{"formula": "monoclinic Ag3Au(010)", "sg": "C2/m", "case": "thickness t = 5.7 Å", "xc": "EAM (force field)", "surface energy [J/m²]": 1.1}
{"formula": "tetragonal AuPtRhTi(100)", "sg": "I-4m2", "case": "thickness t = 5.9 Å", "xc": "DFT-PBEsol", "work function [eV]": 4.7}
{"formula": "tetragonal Cu2LaP2(100)", "sg": "P4/nmm", "case": "thickness t = 4.2 Å", "xc": "DFT-HSE06", "work function [eV]": 4.2}
{"formula": "RhCoCu2Al6", "sg": "P3m1", "case": "(11-20) surface, 4.1 Å film", "xc": "DFT-HSE06", "calculated band gap [eV]": 0.0}
{"formula": "Bi2I5Br", "sg": "P1", "xc": "PET-OMAD-S+D3(BJ) (machine-learned potential)", "bulk modulus [GPa]": 16}
{"formula": "OSc6Sn2", "case": "(0001)-oriented slab, around 10 Å in thickness, indices relative to the ordered structure's axes, outermost Sc exchanged for Ga", "xc": "DFT-HSE06", "calculated band gap [eV]": 0.0}
{"formula": "cubic lithium hexahydridoplatinate(IV)", "sg": "Fm-3m", "case": "(111) slab, thickness t = 11.4 Å", "xc": "HISS", "calculated smallest direct gap [eV]": 5.066}
{"formula": "zircon-type scandium vanadate", "sg": "I4_1/amd", "case": "Pb on the Sc site (Pb_Sc), Pb doping level: 25%", "xc": "DFT-r2SCAN", "remark": "doubtful: the moment doesn't fit the electron count, so bands are partly filled on this k-mesh", "net spin moment of the cell [μB]": 0.843, "largest spin moment on one atom [μB]": 0.189}
{"formula": "Al2B6Mg", "case": "(10-10)-oriented slab, ~14 Å thick ({11-20} of the parent hexagonal lattice), outermost Al replaced by In", "xc": "SG4", "density of states within about 0.2 eV of the Fermi level [states/eV per atom]": 0.169}
{"formula": "CaRh2Al2", "sg": "P4/mbm", "case": "(100) surface, 3.7 Å film", "xc": "WC", "calculated band gap [eV]": 0.0}
{"formula": "Ga3Al2P2Sb3", "sg": "R3m", "case": "neutral Ga-on-Al antisite (next to 3 P and 1 Sb), 30-atom cell, from the pure elements", "xc": "MS1", "remark": "doubtful: it includes the strain energy of another functional's geometry", "formation energy [eV]": 0.6}
{"formula": "NaAg3Al2B2S8", "sg": "C2", "xc": "DSH", "calculated band gap [eV]": 3.9}
{"formula": "orthorhombic red lead", "sg": "Pbam", "case": "Nb on the Pb site (Nb_Pb) (site 1 of 2), substituted fraction x = 1/12", "xc": "AM05", "remark": "doubtful", "net spin moment of the cell [μB]": 0.498, "largest spin moment on one atom [μB]": 0.111}
{"formula": "GaAlBAs3", "sg": "Cm", "xc": "DFT-HSE06", "calculated widest gap near the Fermi level [eV]": 1.318, "calculated gap between filled and empty levels [eV]": 1.318}
{"formula": "CaRh2Si2", "sg": "I4/mmm", "case": "(100) surface, 8.1 Å film", "xc": "DFT-HSE06", "density of states within about 0.2 eV of the Fermi level [states/eV per atom]": 0.306}
{"formula": "tetragonal Ag2Pt3(101)", "sg": "I4/mmm", "case": "thickness t = 8.3 Å", "xc": "DFT-HSE06", "remark": "doubtful: it includes the strain energy of another functional's geometry", "surface energy [J/m²]": 1.4}
{"formula": "monoclinic At5Cs2Li3(010)", "sg": "C2/m", "case": "thickness t = 7.2 Å", "xc": "DFT-HSE06", "ionization energy [eV]": 5.6}
{"formula": "tetragonal Br3Cs2F2I", "sg": "I4mm", "xc": "DFT (LDA)", "formation energy [eV per atom]": -1.7}
{"formula": "rhombohedral Ge4S4SnTe(11-20)", "sg": "R3m", "case": "thickness t = 7.8 Å", "xc": "DFT-PBEsol", "electron affinity [eV]": 4.0}
{"formula": "In2AlAs2Sb", "sg": "I-4m2", "case": "(100) surface, 8.6 Å film", "xc": "SCAN+rVV10", "remark": "doubtful: it includes the strain energy of another functional's geometry", "surface energy [J/m²]": 0.6}
{"formula": "K2RuBr6", "sg": "C2/m", "case": "(001) surface, 11.8 Å film", "xc": "PET-OMat-S (machine-learned potential)", "surface energy [J/m²]": 0.0}
{"formula": "Ti4NbCo5", "sg": "P4/mmm", "xc": "DFT-r2SCAN", "remark": "doubtful", "volume [Å³ per atom]": 14}
{"formula": "Sc2Te4Y", "case": "(001)-oriented slab, around 13 Å in thickness, indices relative to the ordered structure's axes, outermost Te exchanged for Se", "xc": "DFT-r2SCAN", "density of states within about 0.2 eV of the Fermi level [states/eV per atom]": 0.569}
{"formula": "orthorhombic Pb4Se2SnTe3", "sg": "Imm2", "xc": "optB88-vdW", "remark": "doubtful: it includes the strain energy of another functional's geometry", "formation energy [eV per atom]": -0.5}